First-principles data

Crystal & System & Functional & Remark & Isotropic ¹³⁹La hyperfine coupling a [MHz] & Axial ¹³⁹La hyperfine coupling b (A∥ = a + 2b) [MHz] \\
\hline
hexagonal La2O3 & tin replacing lanthanum, charge 0, spin 1/2, about C3v symmetry, nucleus: La with 7 O at 2.35 to 2.71 Å, 3.63 Å from the atom with the most spin, mean of 3 alike & DD-PBE0 on HSE06 geometries & this charge is never the stable one; the isotropic part lacks core polarization & 10.2 & 0.60 \\